Calculated properties

| compound | symmetry | case | functional | 50% quantile of the κ_L-weighted phonon frequency distribution for a 100 nm grain size [cm⁻¹] | 90% quantile of the κ_L-weighted phonon frequency distribution for a 100 nm grain size [cm⁻¹] |
|---|---|---|---|---|---|
| SnKAsS5 | Pbam | T/K = 300 | r²SCAN+rVV10 | 30 | 224 |
| Ba2GeSe2S2 | P21/m | T/K = 600 | r²SCAN+rVV10 | 35 | 95 |
| CuBa2TeO6 | I4/mmm | T/K = 600 | r2SCAN | 85 | 367 |
| half-Heusler CoTiAs | - | T/K = 600 | r2SCAN | 146 | 237 |
| NbSe3 | P21/m | at 600 K | r²SCAN+rVV10 | 52 | 159 |
| FeAsO4 | P-1 | T/K = 600 | r²SCAN+U | 69 | 214 |
| BiBa3NaO6 | R-3c | T/K = 600 | r2SCAN | 50 | 139 |
| Cr4AlS8 | F-43m | T/K = 600 | r2SCAN | 69 | 177 |
| NiMgF5 | P21/c | T/K = 300 | r²SCAN+U | 70 | 234 |
| usovite (Al2MgCaBa2F14) | - | T/K = 300 | r2SCAN | 54 | 316 |
| Ni2FeRhO6 | R3 | at 300 K | r²SCAN+U | 111 | 228 |
| Al2MnSeS3 | P1 | T/K = 300 | r2SCAN | 59 | 139 |
| Bi2W3O16Te2 | C2/c | T/K = 300 | r2SCAN | 52 | 360 |
| ZnFeC2O6 | P-1 | T/K = 300 | r²SCAN+U | 104 | 249 |
| EuRbSiS4 | P212121 | T/K = 300 | r²SCAN+rVV10 | 31 | 71 |
| CdI2-type VCl2 | P-3m1 | T/K = 600 | r²SCAN+U+rVV10 | 84 | 143 |